| crystal | system | functional | remark | log10 of the uptake rate on Ru(0001) over that on HfO2 (150 °C) | log10 of the uptake rate on Ru(0001) over that on HfO2 (250 °C) |
|---|---|---|---|---|---|
| Ru(0001) (clean) vs. a-HfO₂ (6.7 OH nm⁻²) | initial uptake of tricarbonyl(trimethylenemethane)ruthenium after the inhibitor (dimethylamino)trimethylsilane (100 Pa; a layer with a one-molecule gap in each cell wherever it stays), precursor supplied at 10 Pa | transition-state theory on optB88-vdW//r2SCAN+rVV10 (no better than guessing on published processes) | r2SCAN+rVV10 missed its lab check on sticking probabilities; first steps on ideal surfaces, not a film's selectivity; one patch of a glass that a learned potential made; this approach missed its lab check on selectivity; uptake on HfO2 is rough; uptake on Ru(0001) may be too high | 16.7 | 14.4 |